| formula | case | functional | distance of closest approach between Zr and Mo atoms [angstrom] | distortion energy of the sheet [eV] |
|---|---|---|---|---|
| one Zr adatom on free-standing monolayer 1H-MoS2 with one Mo replaced by Re | at the transition state for passing through | r²SCAN+rVV10 | 2.90 | 7.69 |